The reaction O-H* + Cr(acac)3 → O-Cr(acac)2* + Hacac (first ligand exchange) on OH-terminated α-cristobalite SiO<sub>2</sub>(101), 4.9 single SiOH/nm² (1.63 nm² supercell) was studied in ωB97M-V//r²SCAN+rVV10 (remark: not checked against measurements; a structure isn't fully relaxed), where its adsorption energy before reaction (negative if bound) equals -1.53 eV, its reaction energy (from the separated reactants to the separated products) equals 0.13 eV, its reaction energy (from the separated reactants to the separated products, at the best site found) equals -0.56 eV and its reaction energy (from the separated reactants to the adsorbed products, before desorption) equals -1.40 eV. The reaction Si-H* + Ta(NtBu)(NEt2)3 → Si-Ta(NtBu)(NEt2)2* + HNEt2 (ligand exchange on a hydrogen-ended surface) on H:Si(100)-2×1 with both atoms of every dimer singly terminated (cell area 1.18 nm²) was studied in RPBE//r²SCAN+rVV10 (remark: not checked against measurements), where its adsorption energy before reaction (negative if bound) equals 0.53 eV, its reaction energy (from the separated reactants to the separated products) equals 0.88 eV, its reaction energy (from the separated reactants to the separated products, at the best site found) equals 0.51 eV, its reaction energy (from the separated reactants to the adsorbed products, before desorption) equals 1.95 eV and its desorption energy of the gaseous product equals -1.07 eV. Within rev-vdW-DF2//r²SCAN+rVV10, the ligand transfer F* + AlCl(CH3)2 → CH3* + AlFCl(CH3), which hands CH3 to a top Si atom (originally bonded to 3 N and 1 F) on β-Si<sub>3</sub>N<sub>4</sub>(0001) surface terminated with 6.0 F and 6.0 NH per nm² (1.50 nm² supercell) (remark: not checked against measurements) is found to have an adsorption energy before reaction (negative if bound) of -0.75 eV, a reaction energy (from the separated reactants to the separated products) of -0.29 eV, a reaction energy (from the separated reactants to the adsorbed products, before desorption) of -0.67 eV and a desorption energy of the gaseous product of 0.38 eV. Within RPBE//r²SCAN+rVV10, the etch step (*Ge)2(*GeBr)GeBr + HF(g) → (*Ge)2(*GeBr)GeF + HBr(g) (HF replacing Br) on (100) germanium with a 2×1 dimer reconstruction and every dimer atom singly Br-terminated (cell area 1.28 nm²) (remark: not checked against measurements) is found to have an adsorption energy before reaction (negative if bound) of 0.29 eV, a reaction energy (from the separated reactants to the separated products) of 0.27 eV, a reaction energy (from the separated reactants to the adsorbed products, before desorption) of 0.21 eV and a desorption energy of the gaseous product of 0.06 eV. The ligand transfer F* + Zn(CH3)2 → CH3* + ZnF(CH3), which hands CH3 to a top Al atom (originally bonded to 2 O and 2 F) on fluorinated α-Al<sub>2</sub>O<sub>3</sub>(0001) with 10.2×10¹⁴ F/cm² (1.37 nm² supercell) was studied in HSE06-D3(BJ)//r²SCAN+rVV10 (remark: not checked against measurements; the starting site has a lower form), where its adsorption energy before reaction (negative if bound) equals -0.67 eV, its reaction energy (from the separated reactants to the separated products) equals 0.50 eV, its reaction energy (from the separated reactants to the adsorbed products, before desorption) equals -0.61 eV and its desorption energy of the gaseous product equals 1.10 eV.